WMo intermetallic (Cmmm, #65), at the lattice parameters of TaMo | SCAN+rVV10 | density of states N(E) averaged over approximately E_F ± 0.2 eV 0.484 states/eV per atom | average Fermi velocity 8.003 10⁵ m/s
CaMg₃La₂ intermetallic (P4/mmm, #123) | sX-LDA | density of states N(E) averaged over approximately E_F ± 0.2 eV 0.834 states/eV per atom
ScAg₂Ga₂ intermetallic (I4/mmm, #139) | HSE12s | cell volume per atom 19 Å^3/atom
delafossite CuGaO₂, (10-10) biaxial strain, ε = +0.5% | GGA-PBEsol | lowest q = 0 optical phonon frequency ν_opt (minus sign if imaginary) 130.4 1/cm
MnRe3Ga4Si4 (I4mm), +3% uniaxial strain along [110] | GGA-PBEsol | E_strain 10.74 meV atom⁻¹ | uniaxial stress σ (positive in tension) 8.743 GPa
LaMn₂Ge₂N (Cmmm, #65), (001) biaxial strain, ε = -1% | HSE | cell volume per atom 17 Å^3/atom
indium gallium aluminum oxide (InGa₂AlO₆) (R-3, #148), (0001) biaxial strain, ε = +0.75% | HLE16 | average high-frequency dielectric constant 3.409 | directionally averaged long-wavelength refractive index 1.846 | birefringence Δn (n_e − n_o) -0.153
rhombohedral EuOF | HSE (remark: doubtful) | theoretical bandgap energy 3.4 eV
Al₅AsSb₄ (I-4, #82) | GGA-PBEsol | directionally averaged hole effective mass (harmonic mean) 0.186 m_0 | G_VRH 30.49 GPa | Hill-averaged Young's modulus 77.61 GPa | C11 91.47 GPa | C12 36.35 GPa
ZrZnAl₂ intermetallic (P4/mmm, #123) | optPBE-vdW | cell volume per atom 17 Å^3/atom
strontium lanthanum yttrium oxide (Sr₃LaY₃O₉) (R3, #146) | GGA-PBEsol (remark: doubtful) | directionally averaged hole effective mass (harmonic mean) 2.174 m_0
cesium silver tantalum selenide (Cs₂AgTaSe₄) (Fddd, #70), [010] axis strained uniaxially by +1% | r²SCAN (remark: without LO-TO splitting) | highest Γ-point phonon frequency 282 1/cm
scandium indium gallium nitride (Sc₃In₃GaN₇) (R3m, #160) | r²SCAN | static ε_r 50
TiRuAu₂ intermetallic (P4/mmm, #123) | MACE-MPA-0 (machine-learned potential) | E_f -0.2 eV/atom
lanthanum hafnium niobium oxide (LaHfNbO₆) (P-31c, #163) | SevenNet-l3i5+D3(BJ) (machine-learned potential) (remark: without LO-TO splitting) | highest Γ-point phonon frequency 695 1/cm
PbScO₂F (P2₁/m, #11) | r2SCANh | theoretical bandgap energy 3.9 eV
Ba₂Pt₂Zn intermetallic (R-3m, #166) | SevenNet-0 (machine-learned potential) (remark: without LO-TO splitting) | highest Γ-point phonon frequency 180 1/cm
NaMg2AlTe4 (I-42m), at 1.5 GPa | r²SCAN (remark: doubtful: it relaxed to a cell whose proportions differ from the given one's by over 8%; without LO-TO splitting) | highest Γ-point phonon frequency 325 1/cm
Sc4GeSe2Te (P2/m) | GGA-PBEsol | E_f -1.4 eV/atom
La7YSe12 (C2) | HSE | max. Γ phonon freq. (computed cell) 202.8 1/cm | mixing enthalpy with respect to Fddd La₂Se₃ and Fddd Y₂Se₃ -0.468 meV atom⁻¹
Ba₂CdC₃N₆ (C2/m, #12) | HSE | theoretical bandgap energy 3.8 eV
indium aluminum sulfide (InAlS₂) (Pnma, #62) | r²SCAN | theoretical bandgap energy 1.4 eV
AlB2-type MnB₂ | optPBE-vdW | magnetization M 0.0 μB/atom [experimental value: saturation moment per atom 0.19 μB (per Mn atom, corrected for Mn3B4 impurity)]
Be₅Se₂Te₃ (I-4m2, #119), at p = 6 GPa | GFN1-xTB (tight binding) | cell volume per atom 19 Å^3/atom
indium aluminum arsenide (In₇AlAs₈) (F-43m, #216) | r²SCAN | lowest q = 0 optical phonon frequency ν_opt (minus sign if imaginary) 44.10 1/cm | mean κ_lat (T = 300 K) 16.54 W/m-K | κ_l,avg (300 K, no isotope scattering) 16.57 W/m-K
zinc cadmium telluride (ZnCdTe₂) (Pmn2₁, #31) | bond-order (force field) (remark: doubtful: it relaxed to a cell whose proportions differ from the given one's by over 8%) | mixing enthalpy with respect to P42/mnm ZnTe and P42/mnm CdTe 21.49 meV atom⁻¹
CdInGaSe2Te2 (C2) | r²SCAN | average high-frequency dielectric constant 7.373 | directionally averaged long-wavelength refractive index 2.715
LuTi₂Ga₄ intermetallic (I4/mmm, #139), [001] axis strained uniaxially by +3.6% | DFT-LDA | density of states N(E) averaged over approximately E_F ± 0.2 eV 0.884 states/eV per atom
SrCa2NAs (P4/mmm), on the lattice of SrCa2NSb | GGA-PBEsol (remark: without LO-TO splitting) | highest Γ-point phonon frequency 321 1/cm
PoTe₃Cl₄ (Cm, #8) | rev-vdW-DF2 (remark: doubtful) | directionally averaged hole effective mass (harmonic mean) 2.029 m_0
Zr₄InGa intermetallic (I422, #97) | SCAN | density of states N(E) averaged over approximately E_F ± 0.2 eV 0.968 states/eV per atom
Fe₂Co intermetallic (I4/mmm, #139), at p = 8 GPa | r2SCAN+rVV10 | magnetization M 2.4 μB/atom